DFT results

Crystal  Space group  Case  Method  Result
magnesium cadmium telluride Mg<sub>3</sub>CdTe<sub>4</sub>  P-43m  O at an interstitial site (O<sub>i</sub>)  the study of a defect (r2SCAN+rVV10, against HSE06's band edges)  formation energy of the defect with the Fermi level at mid-gap, under growth conditions that favour it 2.56 eV; energy to form the interstitial from its elemental reservoir at a mid-gap Fermi level -1.52 eV
hexagonal Si<sub>2</sub>W  -  -  the study of doping limits (r2SCAN, against HSE06's band edges)  n-type pinning energy below the CBM 0.36 eV; p-type doping limit above the VBM -2.07 eV; doping limit (lesser of n-type and p-type) -2.07 eV
titanium zinc oxide Ti<sub>3</sub>Zn<sub>2</sub>O  P4<sub>1</sub>32  (310) slab  r2SCAN  γ<sub>surf</sub> 1.94 J/m2
Fe3Ni4Ga  I4/mmm  (112) surface  r2SCAN  work function Φ 4.26 eV
uranium tantalum carbide UTaC<sub>2</sub>  R-3m  -  r2SCAN  enthalpy of formation -0.60 eV atom⁻¹
intermetallic GdIn  P4/mmm  (110) slab  r2SCAN  γ<sub>surf</sub> 0.94 J/m2
calcium palladium antimonide Ca<sub>5</sub>Pd<sub>2</sub>Sb  I4/mcm  -  r2SCAN  ρ<sub>calc</sub> 3.98 g/cm^3; signed distance to the hull of all other phases (positive above) 24 meV per atom; atomization energy per atom 3.41 eV atom⁻¹; density of states at the Fermi energy 0.46 per eV per atom
GaN<sub>4</sub>PZn<sub>2</sub>  Pmn2<sub>1</sub>  -  HSE06  theoretical E<sub>g</sub> 3.70 eV
rhodochrosite (manganese(II) carbonate)  -  -  HSE06  theoretical E<sub>g</sub> 5.47 eV
orthorhombic CoO<sub>3</sub>Y  -  -  r2SCAN+rVV10  elastic shear modulus 109 GPa; Young's modulus E 282 GPa
BMg<sub>3</sub>N<sub>3</sub>  P6<sub>3</sub>/mmc  (10-10) slab  r2SCAN  γ<sub>surf</sub> 1.09 J/m2
intermetallic LaAu<sub>3</sub>  P6<sub>3</sub>/mmc  (21-30) slab  r2SCAN  work function Φ 4.29 eV
Bi<sub>4</sub>STe<sub>5</sub>  C2/m  -  HSE06  theoretical direct gap E<sub>g</sub>^dir 0.71 eV
AgAsS  Pnma  -  r2SCAN+rVV10  elastic shear modulus 10 GPa; Young's modulus E 28 GPa
As<sub>2</sub>SbSr<sub>3</sub>  P-62m  -  r2SCAN+rVV10  ρ<sub>calc</sub> 4.51 g/cm^3; signed distance to the hull of all other phases (positive above) 21 meV per atom; atomization energy per atom 3.69 eV atom⁻¹
rubidium lutetium selenide RbLuSe<sub>2</sub>  R-3m  (10-14) slab  r2SCAN  IP 4.67 eV
Ti2AlC MAX phase  P63/mmc  -  r2SCAN  surface energy of the easiest face's energetically favored termination at the upper limit of the C chemical potential 1.63 J/m2; work function of the most stable termination of the lowest-energy surface in the C-rich limit 4.24 eV
intermetallic VCo<sub>4</sub>Be<sub>3</sub>  Im-3m  -  r2SCAN  net magnetic moment μ 0.00 Bohr magnetons per atom
strontium copper oxide SrCu<sub>7</sub>O<sub>12</sub>  Im-3  -  r2SCAN  ρ<sub>calc</sub> 6.29 g/cm^3; signed distance to the hull of all other phases (positive above) 58 meV per atom; atomization energy per atom 4.00 eV atom⁻¹; density of states at the Fermi energy 0.40 per eV per atom
Ga3SiCN3  Pmn21  (010) surface  r2SCAN  γ<sub>surf</sub> 2.08 J/m2
zirconium oxide Zr<sub>3</sub>O  R32  -  r2SCAN  ρ<sub>calc</sub> 6.69 g/cm^3; signed distance to the hull of all other phases (positive above) -12 meV per atom; atomization energy per atom 6.48 eV atom⁻¹; density of states at the Fermi energy 0.37 per eV per atom
(SF6)7(SeF6)  Im-3m  -  rev-vdW-DF2  net magnetic moment μ 0.00 Bohr magnetons per atom
Cu7Ag  Fm-3m  interstitial H  r2SCAN  binding energy (BE) of one additional H atom -0.27 eV; ΔV on adding one H atom 2.7 Å3; ΔM<sub>tot</sub> of the cell on adding one H atom 0.00 μ_B
LiBa3Ir2O9  P63/mmc  -  PBEsol  elastic shear modulus 36 GPa; Young's modulus E 96 GPa
intermetallic MnSn<sub>2</sub>  I4/mcm  (001) slab, slab: large  RPBE  ΔE_O (RPBE) 0.146 eV
intermetallic HfCu<sub>2</sub>Al<sub>5</sub>  I4/mmm  -  r2SCAN  atomic volume 14.8 Å³ per atom
CsCl-type CaCd  -  (321) slab  r2SCAN  work function Φ 3.00 eV
GeMoSi  P4/nmm  -  r2SCAN  ρ<sub>calc</sub> 7.66 g/cm^3; signed distance to the hull of all other phases (positive above) 41 meV per atom; atomization energy per atom 5.00 eV atom⁻¹; density of states at the Fermi energy 0.08 per eV per atom
K2AuAsS4  P21/m  -  an optimally tuned hybrid (PBE-based, with a spin-orbit correction)  theoretical lowest direct band gap minus fundamental band gap from the optimally tuned hybrid 0.00 eV
α-AlF<sub>3</sub>  -  -  r2SCAN  net magnetic moment μ 0.00 Bohr magnetons per atom
strontium copper oxide Sr<sub>4</sub>Cu<sub>2</sub>O<sub>7</sub>  C2/m  -  r2SCAN  enthalpy of formation -2.16 eV atom⁻¹
niobium carbide Nb<sub>3</sub>C<sub>2</sub>  R-3m  -  r2SCAN  enthalpy of formation -0.64 eV atom⁻¹